DFT results

## LaMgPdSi2 in P4/nmm, tetragonal
r²SCAN+rVV10 results
area-weighted mean surface energy from the Wulff construction: 1.36 J/m2
fraction of the Wulff shape covered by the predominant {hkl} family: 34 %
flatness of the equilibrium crystal shape: 1
elongation of the crystal's equilibrium form: 1.05
sphericity Ψ of the equilibrium particle shape: 0.96
E_f of a 5 nm nanoparticle: -0.549 eV atom⁻¹

## Sc5Ga2Sb in Cmcm, orthorhombic
DFT (r2SCAN) results
area-weighted mean surface energy from the Wulff construction: 1.32 J/m2
fraction of the Wulff shape covered by the predominant {hkl} family: 21 %
flatness of the equilibrium crystal shape: 1.096
elongation of the crystal's equilibrium form: 1.04
sphericity Ψ of the equilibrium particle shape: 0.96
E_f of a 5 nm nanoparticle: -0.533 eV atom⁻¹

## Fe3Pd8 in I4/mmm
DFT (r2SCAN) results
area-weighted mean surface energy from the Wulff construction: 1.639 J/m2
flatness of the equilibrium crystal shape: 1.2
elongation of the crystal's equilibrium form: 1
sphericity Ψ of the equilibrium particle shape: 0.93
E_f of a 5 nm nanoparticle: 0.045 eV atom⁻¹

## La2BiTe in R-3m, rhombohedral
DFT (r2SCAN) results
area-weighted mean surface energy from the Wulff construction: 0.49 J/m2
fraction of the Wulff shape covered by the predominant {hkl} family: 100 %
flatness of the equilibrium crystal shape: 1.01
elongation of the crystal's equilibrium form: 1
sphericity Ψ of the equilibrium particle shape: 0.81
E_f of a 5 nm nanoparticle: -1.432 eV atom⁻¹

## TiMoN2 in P63/mmc, hexagonal
DFT (r2SCAN) results
area-weighted mean surface energy from the Wulff construction: 1.18 J/m2
flatness of the equilibrium crystal shape: 1
elongation of the crystal's equilibrium form: 1.18
sphericity Ψ of the equilibrium particle shape: 0.947
E_f of a 5 nm nanoparticle: -0.951 eV atom⁻¹

## BiSc3Te2 in Cmcm, orthorhombic
r²SCAN+rVV10 results
area-weighted mean surface energy from the Wulff construction: 0.92 J/m2
flatness of the equilibrium crystal shape: 1.024
elongation of the crystal's equilibrium form: 1.1
sphericity Ψ of the equilibrium particle shape: 0.94
E_f of a 5 nm nanoparticle: -1.021 eV atom⁻¹

## TiCu4 in I4/m, tetragonal
DFT (r2SCAN) results
area-weighted mean surface energy from the Wulff construction: 1.906 J/m2
flatness of the equilibrium crystal shape: 1
elongation of the crystal's equilibrium form: 1.01
sphericity Ψ of the equilibrium particle shape: 0.94
E_f of a 5 nm nanoparticle: 0.103 eV atom⁻¹

## LiSn4Te5 in C2/m
r²SCAN+rVV10 results
area-weighted mean surface energy from the Wulff construction: 0.38 J/m2
fraction of the Wulff shape covered by the predominant {hkl} family: 21 %
flatness of the equilibrium crystal shape: 1.01
elongation of the crystal's equilibrium form: 1.01
sphericity Ψ of the equilibrium particle shape: 0.93
E_f of a 5 nm nanoparticle: -0.311 eV atom⁻¹